When rock-salt indium(III) antimonide is calculated with DFT (r2SCAN), the density of states N(E) averaged over approximately E_F ± 0.4 eV is 0.572 states/eV per atom and the total energy per atom referenced to the wurtzite (B4) structure is 185.3 meV per atom.

When Fe2Co5Ni3 (P3m1) is calculated with EAM (force field) (remark: without LO-TO splitting), the highest-frequency Γ mode without LO–TO splitting is 310 cm-1.